1. ordered In0.5Al0.5P0.5As0.5 in Pmm2, no. 25, uniaxial [001] strain of +1.5%, laterally clamped: GFN1-xTB (tight binding) lowest optical phonon at the zone centre (negative if imaginary) 19.67 cm⁻¹
2. niobium digermanide (NbGe2) in I4/mmm, no. 139, in the unit cell of VGe2: HISS+SOC lowest optical phonon at the zone centre (negative if imaginary) 213.5 cm⁻¹